Relaxed structures from a DFT study of interstitial Si in Al7BN8 (Cm)

They can include metastable forms and reference structures, such as a clean host or a free molecule. Learned potentials proposed many of the starting structures, and made any amorphous part.

A periodic cell (Al42B6N48Si, charge +2), relaxed in r2SCAN with forces of up to 0.31 eV/Å left:
97
Lattice="9.7657 0 0.0055 4.8829 -9.1373 0.0027 -0.0177 0 -10.5579" pbc="T T T"
Al 5.034 -6.099 -10.538
N 12.94 -6.098 -10.547
N 7.999 -3.059 -10.543
Al 9.869 -3.08 -10.517
N 3.12 -0.003 -10.466
Al 12.352 -7.688 -9.864
N 10.52 -7.593 -9.813
Al 7.417 -7.548 -9.724
Al 7.348 -4.525 -9.655
Al 7.345 -1.571 -9.684
Al 2.445 -1.546 -9.661
N 5.533 -7.658 -9.61
Al 2.48 -4.656 -9.619
N 10.361 -4.629 -9.593
N 5.469 -4.55 -9.615
N 5.466 -1.555 -9.643
N 10.339 -1.528 -9.599
N 8.477 -7.061 -8.145
N 12.682 -7.792 -8.02
Al 10.577 -7.329 -8.019
Al 4.824 -7.65 -7.894
Al 4.917 -1.584 -7.896
Al 9.706 -1.603 -7.863
Al 4.971 -4.61 -7.836
Al 9.747 -4.546 -7.847
N 7.849 -4.357 -7.78
N 3.005 -1.658 -7.814
N 7.794 -1.698 -7.793
N 3.055 -4.736 -7.715
B 8.621 -8.281 -7.48
N 10.043 -8.944 -7.094
N 5.533 -6.178 -7.016
Al 7.384 -5.989 -7.01
B 7.284 -3.059 -7.001
N 10.36 -3.051 -6.966
N 5.65 -3.045 -6.989
N 0.651 -0.072 -6.972
Al 7.334 -0.088 -7.014
N 10.699 -5.903 -6.878
Al 2.423 -3.157 -6.919
Si 2.382 -0.289 -6.831
B 12.163 -5.689 -6.711
N 12.757 -6.045 -5.354
N 7.818 -3.061 -5.398
Al 4.896 -6.107 -5.271
N 7.969 -6.138 -5.269
N 7.887 -0.006 -5.281
Al 9.837 -6.084 -5.202
N 3.072 -3.063 -5.204
Al 4.956 -3.067 -5.236
Al 9.705 -3.065 -5.244
Al 4.824 -0.005 -5.184
Al 9.763 -0.03 -5.181
N 2.922 -0.118 -5.137
N 5.441 -7.618 -4.35
N 10.346 -7.636 -4.354
Al 12.217 -7.637 -4.35
N 5.475 -4.609 -4.358
Al 7.349 -4.61 -4.365
N 5.456 -1.515 -4.366
Al 7.328 -1.529 -4.361
Al 7.317 -7.59 -4.287
Al 2.461 -4.53 -4.269
N 10.35 -4.546 -4.323
N 10.31 -1.57 -4.32
Al 2.415 -1.656 -4.194
Al 4.934 -7.639 -2.556
Al 9.836 -7.608 -2.555
Al 4.951 -4.578 -2.569
Al 9.81 -4.58 -2.555
Al 4.941 -1.565 -2.563
N 12.789 -7.753 -2.534
N 7.919 -7.499 -2.493
N 7.902 -4.705 -2.543
N 3.038 -4.447 -2.482
Al 9.8 -1.533 -2.534
N 7.893 -1.422 -2.547
N 3.028 -1.696 -2.423
B 7.34 -0.061 -1.758
N 5.692 -0.03 -1.76
N 5.706 -6.105 -1.741
B 7.338 -6.078 -1.73
N 10.428 -6.085 -1.728
Al 12.264 -6.097 -1.7
B 2.448 -3.074 -1.664
N 5.536 -3.069 -1.705
Al 7.372 -3.069 -1.712
N 10.576 -3.061 -1.702
N 0.671 -0.016 -1.716
Al 2.505 -0.01 -1.667
N 7.863 -6.045 -0.191
N 7.916 -0.095 -0.227
N 2.964 -3.09 -0.081
Al 9.766 -6.095 -0.018
Al 4.864 -3.069 0
Al 0.04 -0.035 -0.002
Al 5.025 -0.009 0.002

A periodic cell (Al42B6N48Si, charge +4), relaxed in r2SCAN with forces of up to 0.18 eV/Å left:
97
Lattice="9.7657 0 0.0055 4.8829 -9.1373 0.0027 -0.0177 0 -10.5579" pbc="T T T"
Al 4.853 -3.04 -10.516
N 8.005 -3.024 -10.542
Al 9.869 -2.993 -10.55
N 3.166 -0.036 -10.549
Al 5.029 -0.031 -10.539
N 3.231 -6.045 -10.345
Al 7.554 -4.625 -9.856
Al 7.461 -7.677 -9.699
Al 12.259 -7.693 -9.703
N 5.59 -7.614 -9.681
Al 12.074 -4.509 -9.676
N 10.396 -7.597 -9.611
N 10.236 -4.59 -9.646
N 5.517 -1.566 -9.604
Al 7.384 -1.552 -9.633
Al 2.493 -1.483 -9.63
N 10.363 -1.47 -9.601
N 5.513 -4.578 -9.493
Al 3.966 -5.922 -8.406
N 13.106 -7.681 -8.012
N 7.804 -4.793 -7.993
Al 5.227 -7.884 -7.916
Al 9.731 -4.57 -7.857
Al 4.959 -1.473 -7.861
N 7.92 -7.869 -7.809
Al 9.854 -7.646 -7.837
N 2.781 -4.73 -7.762
Si 6.085 -4.46 -7.848
Al 9.851 -1.571 -7.824
N 3.071 -1.444 -7.778
N 7.936 -1.616 -7.715
N 5.501 -6 -7.133
N 10.49 -9.122 -6.98
Al 12.337 -9.028 -6.976
Al 7.457 -6.324 -6.957
N 10.374 -3.094 -6.983
Al 2.47 -3.028 -6.96
N 5.849 -2.99 -6.973
N 10.483 -6.064 -6.935
N 0.919 -0.121 -6.945
B 2.526 -0.111 -6.949
B 11.924 -5.714 -6.716
B 7.331 -2.549 -6.703
N 7.914 -9.135 -5.391
N 12.676 -5.998 -5.407
N 7.883 -2.936 -5.369
N 7.974 -6.071 -5.256
Al 4.838 -6.031 -5.309
N 3.121 -3.03 -5.25
Al 5.017 -9.131 -5.227
Al 9.804 -9.115 -5.248
N 12.913 -9.068 -5.237
Al 9.832 -6.075 -5.157
Al 4.974 -3.018 -5.216
Al 9.792 -3.006 -5.237
Al 7.379 -7.588 -4.357
N 5.488 -7.535 -4.424
N 5.493 -4.566 -4.392
Al 7.369 -4.566 -4.361
N 10.391 -7.615 -4.332
Al 12.253 -7.595 -4.328
Al 2.465 -4.468 -4.286
N 10.356 -4.515 -4.322
Al 2.515 -1.528 -4.344
N 5.512 -1.489 -4.341
N 10.405 -1.52 -4.333
Al 7.384 -1.393 -4.295
Al 4.971 -7.617 -2.622
Al 9.878 -7.606 -2.556
Al 4.968 -4.534 -2.599
Al 4.965 -1.537 -2.55
Al 9.865 -1.496 -2.566
N 12.835 -7.701 -2.487
N 7.951 -7.489 -2.549
N 7.938 -4.682 -2.533
Al 9.854 -4.563 -2.539
N 3.06 -4.428 -2.476
N 3.055 -1.661 -2.507
N 7.944 -1.373 -2.503
N 5.745 -6.074 -1.814
B 7.392 -6.122 -1.805
N 5.574 -9.109 -1.734
N 10.491 -6.083 -1.689
Al 12.33 -6.07 -1.653
N 5.549 -3.062 -1.669
B 2.467 -3.014 -1.715
Al 7.389 -3.021 -1.719
N 10.61 -3.024 -1.715
Al 2.53 -0.002 -1.714
N 5.736 -0.004 -1.726
B 7.36 -0.023 -1.712
N 7.896 -6.159 -0.234
N 7.894 -0.028 -0.158
Al 5.194 -6.11 -0.088
N 2.974 -3.043 -0.083
Al 4.908 -9.131 -0.031
Al 9.788 -6.134 -0.023

A periodic cell (Al42B6N48Si), relaxed in r2SCAN with forces of up to 0.30 eV/Å left:
97
Lattice="9.7657 0 0.0055 4.8829 -9.1373 0.0027 -0.0177 0 -10.5579" pbc="T T T"
Al 9.889 -9.104 -10.544
Al 5.009 -6.12 -10.542
Al 7.371 -4.502 -9.772
Al 7.367 -1.581 -9.785
Al 7.382 -7.643 -9.658
Al 12.267 -7.586 -9.658
Al 2.556 -4.594 -9.703
N 10.473 -4.588 -9.719
Al 2.563 -1.499 -9.706
N 5.455 -1.528 -9.651
N 10.484 -1.505 -9.724
N 5.497 -7.658 -9.635
N 10.383 -7.57 -9.634
N 5.46 -4.557 -9.643
N 8.193 -4.848 -8.078
N 8.215 -1.206 -8.106
Si 7.71 -3.019 -7.969
Al 4.961 -7.588 -7.866
Al 9.847 -7.645 -7.865
Al 10.016 -4.668 -7.942
Al 4.926 -1.523 -7.851
Al 10.033 -1.415 -7.945
N 7.94 -7.813 -7.797
N 12.817 -7.412 -7.793
N 3.007 -4.662 -7.813
Al 4.921 -4.574 -7.847
N 3.011 -1.433 -7.814
N 5.764 -9.085 -6.995
B 7.355 -9.105 -6.985
Al 12.306 -9.062 -7.031
Al 7.42 -6.162 -7.031
N 5.569 -6.066 -7.005
N 10.639 -6.14 -6.998
B 12.236 -6.118 -6.989
Al 2.453 -3.046 -6.977
N 10.311 -3.042 -7.034
N 5.574 -0.03 -7.007
N 5.484 -3.053 -6.75
B 6.94 -3.035 -6.324
N 12.749 -6.084 -5.404
N 2.987 -0.009 -5.408
Al 4.983 -9.133 -5.276
Al 4.872 -6.092 -5.287
N 7.983 -6.088 -5.277
Al 9.863 -6.098 -5.275
Al 9.688 -3.046 -5.266
Al 4.875 -0.004 -5.288
N 7.986 -0.007 -5.28
N 2.984 -3.047 -5.215
Al 4.805 -3.05 -5.055
N 7.73 -3.051 -5.073
N 5.486 -7.593 -4.376
Al 7.367 -7.602 -4.387
N 10.37 -7.637 -4.377
Al 12.25 -7.629 -4.386
N 10.321 -4.555 -4.377
Al 12.192 -4.565 -4.351
Al 2.428 -1.53 -4.357
N 10.322 -1.538 -4.375
Al 7.3 -4.693 -4.265
N 5.429 -4.621 -4.308
N 5.431 -1.476 -4.31
Al 7.302 -1.403 -4.266
N 12.797 -7.721 -2.559
Al 4.944 -7.624 -2.595
Al 9.827 -7.606 -2.596
N 7.916 -7.51 -2.559
Al 9.818 -4.592 -2.586
Al 9.819 -1.5 -2.584
N 7.906 -4.755 -2.515
Al 4.923 -4.583 -2.535
N 3.021 -4.449 -2.533
N 3.021 -1.646 -2.533
Al 4.924 -1.509 -2.536
N 7.907 -1.341 -2.517
B 2.46 -3.049 -1.768
Al 7.393 -3.048 -1.806
N 10.617 -3.046 -1.805
N 5.538 -9.13 -1.735
Al 7.375 -9.13 -1.714
N 10.586 -9.118 -1.738
B 12.229 -9.112 -1.722
N 5.703 -6.109 -1.736
B 7.345 -6.115 -1.721
N 10.42 -6.099 -1.734
Al 12.258 -6.1 -1.712
N 5.551 -3.046 -1.733
N 12.739 -9.117 -0.193
N 7.858 -6.109 -0.186
N 3.029 -3.049 -0.175
N 8.139 -3.045 -0.177
N 8.045 -9.115 -0.004
Al 9.765 -6.079 -0.011
N 12.929 -6.111 -0.002
Al 4.903 -3.046 -0.011
Al 9.986 -3.045 -0.048
Al 9.765 -0.015 -0.009

A periodic cell (Al42B6N48Si, charge -2), relaxed in r2SCAN with forces of up to 0.11 eV/Å left:
97
Lattice="9.7657 0 0.0055 4.8829 -9.1373 0.0027 -0.0177 0 -10.5579" pbc="T T T"
Al 4.9 -9.117 -10.541
Al 9.758 -6.062 -10.54
Al 4.992 -6.035 -10.513
N 12.893 -6.021 -10.494
N 8.06 -3.037 -10.528
Al 9.955 -3.028 -10.513
Al 4.755 -2.975 -10.448
Al 7.386 -7.635 -9.812
N 10.443 -7.569 -9.685
Al 12.296 -7.55 -9.655
N 5.616 -1.48 -9.704
Al 7.439 -1.529 -9.671
N 5.48 -7.6 -9.635
N 10.385 -4.582 -9.605
Al 2.529 -4.463 -9.555
N 5.481 -4.508 -9.607
Al 7.36 -4.505 -9.634
N 10.378 -1.465 -9.588
Al 2.544 -1.332 -9.567
N 3.486 -2.458 -8.416
N 8.111 -7.236 -8.112
B 7.661 -8.621 -7.983
Al 9.959 -7.568 -7.907
Al 5.051 -1.65 -7.946
Al 4.886 -7.582 -7.846
N 12.739 -7.552 -7.788
Al 9.837 -4.576 -7.842
Al 4.839 -4.505 -7.846
N 7.923 -4.366 -7.785
N 7.871 -1.653 -7.786
Al 9.769 -1.566 -7.822
N 2.968 -4.856 -7.688
N 5.521 -6.075 -6.997
N 10.584 -6.103 -6.968
B 12.202 -6.104 -6.969
Al 7.358 -5.964 -6.998
N 5.772 -3.08 -6.957
B 7.341 -3.064 -6.993
N 10.384 -3.08 -6.976
Al 2.496 -3.011 -6.965
N 5.412 -0.039 -7.005
Al 7.321 -0.035 -6.963
N 5.382 -9.132 -6.891
Si 2.264 -0.507 -6.55
N 12.74 -6.156 -5.355
N 7.876 -3.052 -5.358
Al 4.864 -6.095 -5.271
N 7.982 -6.098 -5.264
Al 9.755 -3.065 -5.26
Al 9.861 -6.106 -5.248
N 3.161 -3.143 -5.211
Al 5.015 -3.078 -5.235
Al 4.867 -0.019 -5.208
N 7.876 -0.018 -5.196
Al 9.718 -0.002 -5.133
N 3.002 -0.002 -4.953
Al 2.492 -4.608 -4.36
Al 7.376 -4.594 -4.351
N 5.448 -7.591 -4.321
N 10.353 -7.63 -4.33
Al 12.215 -7.642 -4.309
Al 7.329 -7.524 -4.278
N 5.51 -4.616 -4.331
N 10.371 -4.568 -4.348
Al 2.467 -1.672 -4.306
N 10.331 -1.561 -4.324
N 5.486 -1.535 -4.324
Al 7.343 -1.536 -4.317
Al 9.817 -7.584 -2.554
Al 9.828 -4.568 -2.569
Al 4.941 -4.543 -2.552
N 12.803 -7.73 -2.484
Al 4.945 -7.601 -2.534
N 7.903 -7.412 -2.498
N 7.917 -4.661 -2.529
N 3.037 -4.49 -2.55
N 3.02 -1.714 -2.524
Al 4.937 -1.556 -2.545
Al 9.816 -1.52 -2.544
N 7.916 -1.394 -2.494
N 10.618 -9.124 -1.77
Al 2.514 -0.02 -1.8
N 5.555 -9.135 -1.717
B 12.237 -9.119 -1.721
N 5.696 -6.069 -1.715
B 7.35 -6.052 -1.71
N 10.425 -6.075 -1.704
Al 12.268 -6.062 -1.66
B 2.456 -3.038 -1.717
N 5.524 -3.046 -1.653
Al 7.366 -3.039 -1.664
N 10.56 -3.045 -1.746
N 2.908 -3.029 -0.262
N 8.123 -9.111 -0.159
N 7.866 -6.028 -0.189
N 12.803 -9.104 -0.132
Al 9.967 -9.11 -0.019

A periodic cell (Al42B6N48Si, charge -4), relaxed in r2SCAN with forces of up to 0.16 eV/Å left:
97
Lattice="9.7657 0 0.0055 4.8829 -9.1373 0.0027 -0.0177 0 -10.5579" pbc="T T T"
Al 4.996 -6.142 -10.475
Al 9.703 -6.122 -10.487
N 12.874 -6.124 -10.485
Al 4.919 -3.107 -10.526
Al 9.861 -3.093 -10.54
Al 9.721 -0.056 -10.529
N 3.13 -0.022 -10.499
Al 5.001 -0.024 -10.522
Al 7.405 -1.557 -9.797
N 10.446 -1.554 -9.703
Al 2.525 -1.541 -9.662
N 5.461 -7.71 -9.588
Al 7.362 -7.667 -9.552
N 10.356 -7.627 -9.595
Al 12.24 -7.626 -9.599
N 5.516 -4.601 -9.597
N 10.332 -4.618 -9.597
Al 12.21 -4.643 -9.582
Al 7.43 -4.532 -9.579
N 5.516 -1.573 -9.628
N 7.878 -3.344 -8.179
N 8.23 -0.861 -8.233
Al 4.873 -1.517 -7.854
Al 10.133 -1.497 -7.885
Al 4.881 -7.69 -7.815
Al 9.802 -7.62 -7.808
N 12.754 -7.389 -7.757
N 2.99 -4.792 -7.797
Al 4.904 -4.682 -7.817
N 2.97 -1.372 -7.825
N 7.91 -7.903 -7.717
Al 9.774 -4.577 -7.734
B 7.947 -2.083 -7.53
N 10.608 -6.14 -6.961
B 12.203 -6.093 -7.017
N 5.001 -3.08 -7.01
N 10.6 -3.032 -7
B 2.462 -0.051 -6.975
N 5.545 -0.029 -6.979
Al 12.259 -8.977 -6.924
Al 7.363 -6.254 -6.937
N 5.483 -6.215 -6.949
Al 2.716 -3.094 -6.934
N 0.86 0.001 -6.939
Si 7.698 -3.974 -6.529
N 7.929 -2.249 -6.115
N 12.755 -6.098 -5.337
Al 9.696 -3.149 -5.319
N 3.003 -0.119 -5.337
N 12.884 -9.037 -5.197
Al 4.872 -6.172 -5.225
Al 9.819 -6.106 -5.245
Al 4.954 -3.134 -5.203
Al 0.085 -0.053 -5.224
Al 4.899 -0.066 -5.24
N 7.981 -6.31 -5.137
N 3.079 -3.108 -5.109
Al 7.442 -1.585 -4.406
N 5.496 -7.676 -4.293
Al 7.362 -7.739 -4.283
N 10.363 -7.675 -4.323
Al 12.229 -7.607 -4.316
N 5.434 -4.691 -4.276
Al 7.364 -4.71 -4.261
Al 2.473 -4.602 -4.303
N 10.396 -4.629 -4.295
Al 2.439 -1.627 -4.318
N 5.526 -1.572 -4.347
N 10.336 -1.603 -4.335
Al 9.812 -7.64 -2.553
Al 9.785 -4.637 -2.564
Al 4.971 -1.578 -2.578
Al 9.785 -1.569 -2.572
Al 4.931 -7.677 -2.54
N 12.788 -7.703 -2.499
N 7.914 -7.614 -2.459
Al 4.939 -4.626 -2.52
N 3.038 -1.706 -2.471
N 7.894 -1.293 -2.514
N 7.885 -4.916 -2.421
N 3.03 -4.483 -2.443
Al 7.406 -3.096 -1.903
B 12.233 -9.127 -1.73
N 5.67 -6.169 -1.671
N 10.399 -6.136 -1.653
B 2.461 -3.111 -1.701
N 5.55 -3.092 -1.712
N 10.594 -3.101 -1.724
N 0.646 -0.06 -1.693
Al 2.487 -0.074 -1.655
N 5.677 -0.025 -1.726
B 7.34 -6.174 -1.644
Al 12.238 -6.114 -1.644
N 12.727 -9.105 -0.21
N 8.029 -3.06 -0.168
N 7.837 -6.172 -0.103
N 3.026 -3.108 -0.08

A periodic cell (Al42B6N48Si, charge -3, atomic moments summing to 0.5 μB), relaxed in r2SCAN with forces of up to 0.11 eV/Å left:
97
Lattice="9.7657 0 0.0055 4.8829 -9.1373 0.0027 -0.0177 0 -10.5579" pbc="T T T"
Al 4.914 -9.123 -10.534
Al 9.895 -9.1 -10.531
Al 9.772 -6.05 -10.517
Al 4.997 -6.039 -10.502
N 12.902 -6.001 -10.473
N 8.06 -3.023 -10.518
Al 9.962 -3.018 -10.51
Al 4.758 -2.987 -10.441
Al 7.398 -7.614 -9.796
N 10.457 -7.56 -9.683
N 5.588 -1.482 -9.696
N 5.5 -7.609 -9.629
Al 12.302 -7.539 -9.635
N 10.399 -4.562 -9.594
N 5.493 -4.515 -9.609
Al 7.362 -4.502 -9.63
Al 7.409 -1.523 -9.647
N 10.414 -1.462 -9.582
Al 2.606 -1.36 -9.596
Al 2.559 -4.399 -9.507
N 3.468 -2.657 -8.499
B 8.006 -8.841 -8.06
N 8.102 -7.268 -8.111
Al 4.86 -1.503 -7.963
Al 9.925 -7.628 -7.907
Al 4.806 -4.449 -7.853
Al 4.911 -7.576 -7.838
N 12.768 -7.566 -7.778
Al 9.83 -4.607 -7.835
N 7.908 -4.369 -7.787
N 7.898 -1.659 -7.785
Al 9.793 -1.579 -7.817
N 2.949 -4.905 -7.648
N 10.572 -6.142 -6.965
B 12.191 -6.143 -6.958
N 5.507 -6.049 -6.997
Al 7.346 -5.988 -7.025
N 10.371 -3.109 -6.968
Al 2.481 -3.049 -6.972
N 5.739 -3.011 -6.984
B 7.311 -3.031 -7.018
N 5.388 -9.133 -6.886
N 5.52 -0.024 -6.926
Al 7.368 -0.044 -6.939
Si 2.262 -0.51 -6.645
N 12.731 -6.171 -5.328
Al 4.852 -6.086 -5.276
N 7.977 -6.089 -5.277
Al 5.017 -3.06 -5.253
Al 9.738 -3.068 -5.26
N 7.86 -3.043 -5.347
Al 9.857 -6.117 -5.248
N 3.158 -3.147 -5.218
Al 4.875 -0.011 -5.2
N 7.906 -0.018 -5.161
Al 9.739 -0.002 -5.131
N 7.874 -9.127 -5.012
Al 2.485 -4.61 -4.363
Al 7.367 -4.59 -4.36
Al 2.464 -1.657 -4.352
N 5.45 -7.581 -4.321
N 10.348 -7.627 -4.301
Al 12.211 -7.649 -4.286
Al 7.33 -7.52 -4.301
N 5.502 -4.606 -4.335
N 10.362 -4.571 -4.347
N 10.331 -1.568 -4.325
N 5.477 -1.53 -4.305
Al 7.335 -1.529 -4.306
Al 9.822 -4.566 -2.568
N 3.032 -4.487 -2.557
Al 4.936 -4.537 -2.556
N 3.01 -1.697 -2.561
N 12.793 -7.721 -2.46
Al 4.934 -7.591 -2.536
Al 9.813 -7.578 -2.531
N 7.897 -7.4 -2.518
N 7.91 -4.654 -2.531
Al 4.929 -1.546 -2.53
Al 9.805 -1.518 -2.549
N 7.906 -1.389 -2.481
N 10.551 -3.039 -1.753
Al 2.488 -0.006 -1.839
N 5.535 -9.129 -1.728
N 10.604 -9.118 -1.735
B 12.227 -9.115 -1.689
N 5.692 -6.065 -1.713
N 10.423 -6.063 -1.691
B 7.35 -6.045 -1.716
B 2.454 -3.021 -1.745
N 5.523 -3.044 -1.653
Al 7.364 -3.033 -1.654
Al 12.266 -6.046 -1.637
N 2.916 -3.011 -0.31
N 8.071 -9.083 -0.206
N 7.876 -6.017 -0.193
N 12.81 -9.104 -0.113

A periodic cell (Al42B6N48Si, charge -1, atomic moments summing to 0.5 μB), relaxed in r2SCAN with forces of up to 0.12 eV/Å left:
97
Lattice="9.7657 0 0.0055 4.8829 -9.1373 0.0027 -0.0177 0 -10.5579" pbc="T T T"
Al 9.768 -6.062 -10.55
Al 4.908 -9.13 -10.533
Al 4.994 -6.049 -10.515
N 12.9 -6.043 -10.505
Al 4.798 -3.009 -10.473
N 8.05 -3.038 -10.532
Al 9.924 -3.049 -10.522
Al 7.367 -7.579 -9.824
N 10.442 -7.574 -9.7
Al 12.298 -7.568 -9.672
Al 2.527 -1.561 -9.724
N 5.611 -1.498 -9.715
Al 7.43 -1.53 -9.675
N 5.49 -7.612 -9.614
N 10.385 -4.587 -9.603
Al 2.528 -4.517 -9.558
N 5.486 -4.525 -9.605
Al 7.362 -4.499 -9.63
N 10.396 -1.489 -9.588
N 3.465 -2.425 -8.42
N 8.175 -7.125 -8.147
Al 5.043 -1.649 -7.958
Al 10.046 -7.547 -7.912
B 7.71 -8.376 -7.805
Al 4.864 -7.58 -7.835
N 12.719 -7.55 -7.794
Al 9.835 -4.567 -7.836
Al 4.848 -4.51 -7.843
N 7.922 -4.34 -7.783
N 7.865 -1.645 -7.794
Al 9.76 -1.574 -7.824
N 2.978 -4.85 -7.691
N 5.524 -6.08 -6.995
N 10.594 -6.081 -6.957
B 12.206 -6.087 -6.955
Al 7.351 -5.91 -6.977
N 5.763 -3.073 -6.962
N 10.388 -3.072 -6.973
Al 2.493 -3.015 -6.983
B 7.336 -3.048 -6.992
N 5.4 -0.034 -7.018
Al 7.318 -0.038 -6.963
N 0.475 0 -6.895
Si 2.227 -0.486 -6.591
N 12.743 -6.148 -5.358
N 7.873 -3.045 -5.361
Al 4.866 -6.097 -5.265
N 7.982 -6.101 -5.259
Al 9.754 -3.059 -5.258
Al 9.861 -6.101 -5.241
N 3.148 -3.11 -5.222
Al 5.009 -3.07 -5.24
Al 4.862 -0.02 -5.216
N 7.871 -0.016 -5.2
Al 9.709 -0.001 -5.125
N 2.987 -0.013 -4.993
Al 2.49 -4.593 -4.374
Al 7.373 -4.59 -4.351
N 5.451 -7.594 -4.318
N 10.346 -7.633 -4.335
Al 12.211 -7.641 -4.313
Al 7.332 -7.537 -4.271
N 5.505 -4.612 -4.338
N 10.371 -4.561 -4.349
Al 2.471 -1.659 -4.278
N 10.34 -1.556 -4.322
N 5.479 -1.531 -4.327
Al 7.337 -1.531 -4.319
Al 9.825 -7.588 -2.557
Al 4.944 -4.552 -2.562
Al 9.828 -4.573 -2.576
N 3.034 -4.481 -2.558
N 12.798 -7.739 -2.486
Al 4.944 -7.611 -2.532
N 7.911 -7.441 -2.475
N 7.915 -4.675 -2.53
N 3.029 -1.7 -2.496
Al 4.946 -1.559 -2.548
Al 9.819 -1.521 -2.542
N 7.914 -1.393 -2.494
N 10.597 -9.129 -1.754
B 12.237 -9.127 -1.717
N 5.697 -6.077 -1.715
N 10.429 -6.076 -1.711
Al 12.269 -6.068 -1.672
B 7.351 -6.048 -1.715
B 2.462 -3.075 -1.739
N 5.532 -3.057 -1.668
N 10.563 -3.053 -1.745
Al 7.37 -3.045 -1.674
N 0.676 -0.002 -1.706
Al 2.517 -0.019 -1.741
N 2.933 -3.083 -0.281
N 7.873 -6.02 -0.192
N 12.811 -9.116 -0.13
Al 9.947 -9.124 0.001
N 3.182 -0.002 -0.026

A periodic cell (Al42B6N48Si, charge +1, atomic moments summing to 0.5 μB), relaxed in r2SCAN with forces of up to 0.50 eV/Å left:
97
Lattice="9.7657 0 0.0055 4.8829 -9.1373 0.0027 -0.0177 0 -10.5579" pbc="T T T"
Al 0.031 -0.034 -10.554
Al 5.006 -0.013 -10.55
Al 5.046 -6.107 -10.536
N 12.946 -6.103 -10.542
N 7.998 -3.061 -10.54
Al 9.87 -3.081 -10.509
N 3.124 -0.005 -10.491
Al 12.358 -7.69 -9.842
N 10.53 -7.602 -9.815
Al 7.455 -7.554 -9.695
Al 7.347 -4.534 -9.652
Al 7.347 -1.571 -9.673
N 5.55 -7.661 -9.609
Al 2.479 -4.663 -9.611
N 5.468 -4.552 -9.617
N 10.358 -4.633 -9.592
N 5.467 -1.562 -9.647
Al 2.458 -1.534 -9.642
N 10.347 -1.529 -9.595
N 8.495 -6.924 -8.216
N 12.702 -7.793 -8.011
Al 10.527 -7.348 -8.014
Al 4.836 -7.658 -7.891
Al 4.908 -1.554 -7.895
Al 9.715 -1.607 -7.852
Al 4.981 -4.606 -7.832
Al 9.721 -4.581 -7.846
N 7.827 -4.327 -7.773
N 3.004 -1.675 -7.797
N 7.806 -1.688 -7.791
N 3.059 -4.744 -7.711
B 8.563 -8.195 -7.493
N 10.126 -8.982 -7.084
N 5.544 -6.177 -7.015
Al 7.406 -5.993 -7.011
N 10.351 -3.075 -6.967
N 5.642 -3.033 -6.993
B 7.278 -3.043 -7.01
N 0.664 -0.075 -6.972
Al 7.299 -0.083 -7.012
N 10.709 -5.918 -6.877
Al 2.417 -3.164 -6.914
Si 2.412 -0.247 -6.855
B 12.169 -5.705 -6.715
N 12.763 -6.052 -5.353
N 7.812 -3.05 -5.391
Al 4.902 -6.108 -5.274
N 7.966 -6.113 -5.256
N 7.901 -0.006 -5.281
Al 9.692 -9.125 -5.22
Al 9.832 -6.096 -5.209
N 3.068 -3.08 -5.198
Al 4.952 -3.057 -5.241
Al 9.699 -3.074 -5.245
Al 9.776 -0.037 -5.189
N 2.914 -0.147 -5.125
N 5.446 -7.621 -4.355
N 10.345 -7.638 -4.351
Al 12.216 -7.644 -4.354
N 5.469 -4.603 -4.359
Al 7.343 -4.598 -4.364
N 5.448 -1.502 -4.368
Al 7.321 -1.519 -4.363
Al 7.328 -7.599 -4.311
N 10.35 -4.557 -4.322
Al 2.46 -4.543 -4.267
N 10.304 -1.582 -4.315
Al 2.411 -1.67 -4.197
Al 4.935 -7.641 -2.563
Al 9.833 -7.611 -2.557
Al 4.945 -4.579 -2.57
Al 9.807 -4.586 -2.553
Al 4.937 -1.561 -2.568
N 12.789 -7.755 -2.534
N 7.916 -7.5 -2.507
N 7.899 -4.695 -2.546
N 3.033 -4.455 -2.477
Al 9.796 -1.536 -2.533
N 7.889 -1.422 -2.544
N 3.022 -1.707 -2.422
B 7.341 -0.063 -1.752
N 5.693 -0.032 -1.756
N 5.699 -6.107 -1.749
B 7.336 -6.079 -1.735
N 10.423 -6.089 -1.719
Al 12.261 -6.104 -1.691
B 2.446 -3.073 -1.658
N 5.531 -3.069 -1.707
Al 7.368 -3.068 -1.708
N 10.571 -3.065 -1.697
N 0.668 -0.017 -1.718
Al 2.504 -0.01 -1.676
N 7.849 -6.047 -0.218
N 7.922 -0.094 -0.222
N 2.96 -3.092 -0.074
Al 9.75 -6.107 -0.002
Al 4.861 -3.071 0.002
